B2CoMo2, film, in (100) orientation,, about 11 Å thick, with Rh for the outermost Co; mBEEF; density of states within about 0.2 eV of the Fermi level 0.657 states/eV per atom
Sn2AsTe (R3m); HSE06; density of states within about 0.2 eV of the Fermi level 0.466 states/eV per atom; mean Fermi velocity 6.329 10⁵ m/s
RhPt (R-3m); r2SCAN+SOC; density of states within about 0.2 eV of the Fermi level 1.557 states/eV per atom; mean Fermi velocity 3.700 10⁵ m/s
VB3 (C2/m); PBEsol; density of states within about 0.2 eV of the Fermi level 0.186 states/eV per atom; shear modulus (Hill average) 248.7 GPa; Young's modulus (Hill average) 575.2 GPa; Poisson's ratio (Hill average) 0.157; longitudinal speed of sound in a polycrystal 11.59 km/s; transverse speed of sound in a polycrystal 7.393 km/s